Task: estimate the r²SCAN on HSE06 geometries result for a complex of the N self-interstitial and an Al-on-Ga substitution in wurtzite GaN (charge +1, spin 1, about Cs symmetry, nucleus: N with 1 N at 1.26 Å and 2 Ga at 1.96 Å, part of the defect and with the most spin) (remark: in a test radical the isotropic part was over 25% off the all-electron value).
Answer: a_iso(¹⁴N) 24.4 MHz and nitrogen-14 anisotropic hyperfine parameter (A∥ − a)/2 13.0 MHz

Q: What does r²SCAN on HSE06 geometries give for a vacancy of Si in β-Si3N4 (space group P63/m) (charge -1, spin 1/2, about C1 symmetry, nucleus: N with 2 Si at 1.63 Å, 3.18 Å from the atom with the most spin) (remark: in a test radical the isotropic part was over 25% off the all-electron value)?
A: The a_iso(¹⁴N) is 10.5 MHz and the nitrogen-14 anisotropic hyperfine parameter (A∥ − a)/2 is 2.39 MHz.

Q: What does PBEsol on HSE06 geometries give for C on Al's site in wurtzite AlN (space group P63mc) (charge -2, spin 1/2, about Cs symmetry, nucleus: N with 4 Al at 1.83 to 1.89 Å, 2.75 Å from the atom with the most spin) (remark: this charge is never the stable one)?
A: The a_iso(¹⁴N) is 7.16 MHz, the nitrogen-14 anisotropic hyperfine parameter (A∥ − a)/2 is 1.14 MHz, the ¹⁴N quadrupole coupling constant e²qQ/h is -0.48 MHz and the ∫(ρ↑ − ρ↓) dV over the atom's Voronoi cell is 0.023 electrons.

Q: What does DD-PBE0 on HSE06 geometries give for N on O's site next to interstitial H in Si2N2O (space group Cmc21) (charge -1, spin 1/2, about Cs symmetry, nucleus: N with 1 H at 1.03 Å and 2 Si at 1.70 Å, part of the defect, 1.7 Å from the atom with the most spin) (remark: this charge is never the stable one)?
A: The a_iso(¹⁴N) is 108 MHz, the nitrogen-14 anisotropic hyperfine parameter (A∥ − a)/2 is -0.46 MHz, the ¹⁴N quadrupole coupling constant e²qQ/h is 2.73 MHz and the ∫(ρ↑ − ρ↓) dV over the atom's Voronoi cell is 0.073 electrons.

Q: What does PBEsol on HSE06 geometries give for an O-on-N substitution in h-BN (at the measured lattice, charge 0, spin 1/2, about Cs symmetry, nucleus: N with 3 B at 1.42 to 1.47 Å, 1.47 Å from the atom with the most spin, mean of 2 alike)?
A: The a_iso(¹⁴N) is 9.79 MHz, the nitrogen-14 anisotropic hyperfine parameter (A∥ − a)/2 is 0.84 MHz, the ¹⁴N quadrupole coupling constant e²qQ/h is -0.56 MHz and the ∫(ρ↑ − ρ↓) dV over the atom's Voronoi cell is 0.024 electrons.